First-principles data

silver iridium bromide Ag3IrBr8 (space group R-3m) / r²SCAN+rVV10 / Ag 4d electron count per atom (filled states) 9.8 / mean energy of the filled silver 4d states measured from the Fermi level -2.92 eV / Ir 5d electron count per atom (filled states) 7.5 / mean energy of the filled iridium 5d states measured from the Fermi level -2.94 eV / Br 4p electron count per atom (filled states) 5.3 / mean energy of the filled bromine 4p states measured from the Fermi level -2.83 eV
lead tin telluride Pb3SnTe4 (space group Pm-3m) / r²SCAN+rVV10 / Pb 6s electron count per atom (filled states) 1.9 / barycentre of the filled part of the Pb 6s band referenced to the valence band edge E_v -8.34 eV / Pb 6p electron count per atom (filled states) 1.8 / Sn 5s electron count per atom (filled states) 1.9 / barycentre of the filled part of the Sn 5s band referenced to the valence band edge E_v -6.64 eV / Sn 5p electron count per atom (filled states) 1.9
Br1 Cl2 Cs1 Eu1 (space group P4/mbm) / r²SCAN+rVV10 / Br 4p electron count per atom (filled states) 5.5 / barycentre of the filled part of the Br 4p band referenced to the valence band edge E_v -4.95 eV / Cl 3p electron count per atom (filled states) 5.5 / barycentre of the filled part of the Cl 3p band referenced to the valence band edge E_v -5.20 eV
lanthanum palladium selenide LaPd3Se4 (space group Pm-3n) / r²SCAN / La 5d electron count per atom (filled states) 1.8 / La 4f electron count per atom (filled states) 0.3 / mean energy of the filled lanthanum 4f states measured from the Fermi level -1.95 eV / Pd 4d electron count per atom (filled states) 9.1 / mean energy of the filled palladium 4d states measured from the Fermi level -2.79 eV / Se 4p electron count per atom (filled states) 4.4
B1 Ba1 F6 In1 (space group P1) / r²SCAN / B 2p electron count per atom (filled states) 0.8 / barycentre of the filled part of the B 2p band referenced to the valence band edge E_v -7.95 eV / F 2p electron count per atom (filled states) 5.6 / barycentre of the filled part of the F 2p band referenced to the valence band edge E_v -4.96 eV
Ag2 O4 Te1 (space group Pbam) / r²SCAN / Ag 4d electron count per atom (filled states) 9.9 / mean energy of the filled silver 4d states measured from the Fermi level -1.70 eV / Te 5s electron count per atom (filled states) 0.8 / mean energy of the filled tellurium 5s states measured from the Fermi level -10.76 eV / Te 5p electron count per atom (filled states) 1.3 / mean energy of the filled tellurium 5p states measured from the Fermi level -6.61 eV
Sr3US7 (space group Imm2) / r²SCAN+rVV10 / U 6d electron count per atom (filled states) 2.4 / U 5f electron count per atom (filled states) 2.9 / barycentre of the filled part of the U 5f band referenced to the valence band edge E_v -0.96 eV / S 3p electron count per atom (filled states) 4.7 / barycentre of the filled part of the S 3p band referenced to the valence band edge E_v -3.22 eV
Na3Sc2PuTe6 (space group C2/m) / r²SCAN+rVV10 / Sc 3d electron count per atom (filled states) 1.6 / barycentre of the filled part of the Sc 3d band referenced to the valence band edge E_v -2.23 eV / Pu 6d electron count per atom (filled states) 2.2 / Pu 5f electron count per atom (filled states) 5.4 / barycentre of the filled part of the Pu 5f band referenced to the valence band edge E_v -0.74 eV / Te 5s electron count per atom (filled states) 1.7
NaPu4Br10 (space group I4/m) / r²SCAN+U / Pu 6d electron count per atom (filled states) 1.3 / Pu 5f electron count per atom (filled states) 5.8 / mean energy of the filled plutonium 5f states measured from the Fermi level -0.88 eV / Br 4p electron count per atom (filled states) 5.4 / mean energy of the filled bromine 4p states measured from the Fermi level -4.75 eV
strontium lanthanum cobalt oxide Sr4LaCo5O15 (space group C2) / r²SCAN+U / La 5d electron count per atom (filled states) 1.1 / mean energy of the filled lanthanum 5d states measured from the Fermi level -2.95 eV / La 4f electron count per atom (filled states) 0.2 / mean energy of the filled lanthanum 4f states measured from the Fermi level -1.95 eV / Co 3d electron count per atom (filled states) 6.8 / mean energy of the filled cobalt 3d states measured from the Fermi level -5.09 eV
C11H18N2Sn (space group P-1) / r²SCAN+rVV10 / N 2p electron count per atom (filled states) 3.6 / barycentre of the filled part of the N 2p band referenced to the valence band edge E_v -4.42 eV / H 1s electron count per atom (filled states) 0.6 / barycentre of the filled part of the H 1s band referenced to the valence band edge E_v -6.08 eV / Sn 5s electron count per atom (filled states) 1.0 / barycentre of the filled part of the Sn 5s band referenced to the valence band edge E_v -7.63 eV
silver scandium fluoride Ag6ScF12 (space group R-3) / r²SCAN / Ag 4d electron count per atom (filled states) 9.6 / mean energy of the filled silver 4d states measured from the Fermi level -2.03 eV / Sc 3d electron count per atom (filled states) 1.0 / mean energy of the filled scandium 3d states measured from the Fermi level -4.65 eV / F 2p electron count per atom (filled states) 5.7 / mean energy of the filled fluorine 2p states measured from the Fermi level -4.15 eV
Br2 I6 Na3 Pa1 (space group C2/m) / r²SCAN+rVV10 / Pa 6d electron count per atom (filled states) 2.8 / Pa 5f electron count per atom (filled states) 1.7 / barycentre of the filled part of the Pa 5f band referenced to the valence band edge E_v -1.05 eV / I 5p electron count per atom (filled states) 5.2 / barycentre of the filled part of the I 5p band referenced to the valence band edge E_v -1.48 eV / Br 4p electron count per atom (filled states) 5.8
Gd1 Ge4 Na9 S12 (space group C2) / r²SCAN / Gd 5d electron count per atom (filled states) 1.7 / Gd 4f electron count per atom (filled states) 7.1 / barycentre of the filled part of the Gd 4f band referenced to the valence band edge E_v -4.47 eV / Ge 4s electron count per atom (filled states) 1.2 / barycentre of the filled part of the Ge 4s band referenced to the valence band edge E_v -9.27 eV / Ge 4p electron count per atom (filled states) 2.3
niobium telluride NbTe3 (space group P2_1/m) / r²SCAN+rVV10 / Nb 4d electron count per atom (filled states) 4.3 / mean energy of the filled niobium 4d states measured from the Fermi level -3.03 eV / Te 5s electron count per atom (filled states) 1.8 / mean energy of the filled tellurium 5s states measured from the Fermi level -11.85 eV / Te 5p electron count per atom (filled states) 4.1 / mean energy of the filled tellurium 5p states measured from the Fermi level -3.59 eV
C1 Mn1 Na3 O7 Si1 (space group P2_1/m) / r²SCAN+U / Mn 3d electron count per atom (filled states) 4.9 / barycentre of the filled part of the Mn 3d band referenced to the valence band edge E_v -3.32 eV / Si 3p electron count per atom (filled states) 0.9 / barycentre of the filled part of the Si 3p band referenced to the valence band edge E_v -4.30 eV / C 2p electron count per atom (filled states) 1.4 / barycentre of the filled part of the C 2p band referenced to the valence band edge E_v -6.68 eV